Calculated properties

- gas-phase reaction SiCl3Br → SiCl3 + Br: ωB97M-V//PBE0-D3(BJ) BDE at 298 K 379.0 kJ mol⁻¹, Gibbs free energy of reaction at 298 K and 1 bar 337 kJ mol⁻¹, Gibbs free energy of reaction at 500 K and 1 bar 308 kJ mol⁻¹, Gibbs free energy of reaction at 700 K and 1 bar 280 kJ mol⁻¹
- clean α-Al<sub>2</sub>O<sub>3</sub>(0001), surface Al atom (bonded to 3 O, and to Ru of the adsorbate; 0.5 Å above the adsorbate-free surface's top heavy atom) beside intact adsorbed RuCp2, surface concentration Γ = 0.73 nm⁻²: HSE06 ΔSCF on r2SCAN+rVV10 geometries (remark: its lab check passed, but had no case like this; its calibration, in a metal, may not carry over) Al 2p3/2 XPS peak position on a binding-energy scale zeroed at the adsorbate-free surface's vacuum level and calibrated with one measured line 78.25 eV